orthorhombic MgCdCu4O6 [Pmm2, #25]
functional: SevenNet-0 (machine-learned potential)
lowest optical-branch frequency at the BZ center (negative for an imaginary mode): 68.67 cm-1

orthorhombic Mg2Cd3SSe4 [Imm2, #44]
functional: r2SCAN
lowest optical-branch frequency at the BZ center (negative for an imaginary mode): 35.82 cm-1

tetragonal KIn3Sb2Te2 [P-4m2, #115]
functional: r2SCAN
lowest optical-branch frequency at the BZ center (negative for an imaginary mode): 17.54 cm-1

FeB2 [P6/mmm]
functional: PBEsol
lowest optical-branch frequency at the BZ center (negative for an imaginary mode): 312.1 cm-1

orthorhombic Co5Ni7 [Cmmm, #65]
functional: PBEsol
lowest optical-branch frequency at the BZ center (negative for an imaginary mode): 120.7 cm-1

tetragonal Co2CuAl [P4/mmm, #123]
functional: r2SCAN
remark: doubtful
lowest optical-branch frequency at the BZ center (negative for an imaginary mode): 64.20 cm-1

cubic K2SnI6 [Fm-3m, #225]
functional: PBEsol
lowest optical-branch frequency at the BZ center (negative for an imaginary mode): -32.54 cm-1

hexagonal GdPd2In3 [P6/mmm, #191]
functional: SevenNet-l3i5 (machine-learned potential)
lowest optical-branch frequency at the BZ center (negative for an imaginary mode): -58.09 cm-1

tetragonal Rh4NiPtZn6 [I4/mmm, #139]
functional: MACE-MPA-0 (machine-learned potential)
lowest optical-branch frequency at the BZ center (negative for an imaginary mode): 69.07 cm-1

rhombohedral CsIO3 [R3m, #160], under biaxial strain of -2.4% in the (0001) plane, other dimensions fixed
functional: r2SCAN
lowest optical-branch frequency at the BZ center (negative for an imaginary mode): 86.57 cm-1

hexagonal NpI3 [P6_3/m, #176]
functional: PET-OMat-S+D3(BJ) (machine-learned potential)
remark: not the ground state
lowest optical-branch frequency at the BZ center (negative for an imaginary mode): 53.01 cm-1

tetragonal WIr2Ga [P4/mmm, #123]
functional: MACE-MPA-0 (machine-learned potential)
lowest optical-branch frequency at the BZ center (negative for an imaginary mode): 88.19 cm-1